Simulation summary

Q: What does LDA give for a neutral calcium vacancy (V_{Ca}) (site 2 of 2) in Ca3MgO4 in P4/mmm, tetragonal (calculated in a cell of 32 atoms) (remark: doubtful: the moment doesn't fit the electron count, so bands are partly filled on this k-mesh)?
A: The net spin moment of the cell is 1.786 μB and the largest spin moment on one atom is 0.501 μB.

Q: What does r2SCAN give for a (001)-oriented pseudobrookite-type O5Sc2Ti surface (5.0 Å slab)?
A: The electron affinity is 1.57 eV.

Q: What does HISS give for MgSc3Ru2 in P4/mmm (remark: doubtful)?
A: The density of states within about 0.2 eV of the Fermi level is 0.507 states/eV per atom.

Q: What does HSE03 give for U2N3 in P-3m1?
A: The largest spin moment on one atom is 1.245 μB.

Q: What does HISS+SOC give for a sheet of Sn2InSbTe5 in P21 (2 layers)?
A: The ionization energy is 4.77 eV.

Q: What does HSEsol give for a (001)-oriented Ag4Au4Pt surface in I4/mmm, tetragonal (6.2 Å slab) (remark: doubtful: it includes the strain energy of another functional's geometry)?
A: The surface energy is 1.24 J/m2.

Task: estimate the PET-OMat-S (machine-learned potential) result for a (11-20)-oriented CCrMo2N2 surface in P-6m2, hexagonal (8.5 Å slab).
Answer: surface energy 2.55 J/m2

Task: estimate the r2SCAN result for a (11-20)-oriented BaCl6InLi surface in P312, trigonal (13.1 Å slab).
Answer: ionization energy 7.50 eV

Q: What does MACE-MPA-0 (machine-learned potential) give for ordered Mg0.75Zn0.25Ga in Immm, orthorhombic?
A: The shear modulus (Hill average) is 13.84 GPa, the Young's modulus (Hill average) is 37.63 GPa, the Poisson's ratio (Hill average) is 0.360, the longitudinal speed of sound in a polycrystal is 3.749 km/s, the transverse speed of sound in a polycrystal is 1.755 km/s and the elastic Debye temperature is 219.4 K.

Q: What does r2SCAN give for the (11-20) surface of InAuCuBi in P3m1 (6.5 Å film)?
A: The mean distance to the nearest neighbour is 2.656 Å, the distance between the film's outermost nuclei is 4.633 Å and the shortest distance between two atoms is 2.591 Å.

Task: estimate the HSE06 result for a (110)-oriented Br6Cs2Ge surface in Fm-3m, cubic (3.8 Å slab).
Answer: calculated band gap 2.74 eV

Q: What does r2SCAN give for a (110)-oriented SmTl surface in Pm-3m, cubic (5.5 Å slab)?
A: The net moment is 3.08 μB/atom.

Task: estimate the SevenNet-0 (machine-learned potential) result for CeO4Sr2 in Pbam, orthorhombic.
Answer: volume 16.7 Å³/atom

Q: What does r2SCAN give for a (101)-oriented Ge3Nb4Ti surface in I4/mcm, tetragonal (4.5 Å slab)?
A: The work function is 4.08 eV.

Q: What does HSEsol give for a (11-20)-oriented F6GeSr surface in R-3m, rhombohedral (7.1 Å slab)?
A: The electron affinity is 2.79 eV.

Task: estimate the r2SCAN result for Ag substituting for Pd (site 3 of 7) in Fe3Pd13 in Amm2 (1 in 26).
Answer: substitution energy 0.25 eV